At the DFT-r2SCAN level, strontium metavanadate (P3̄1m, No. 162) shows an energy separation ΔE to the next valence band of 0.00 eV.
According to DFT-r2SCAN, AlHgIO₆ (P3̄1c, No. 163) has an energy separation ΔE to the next valence band of 0.00 eV.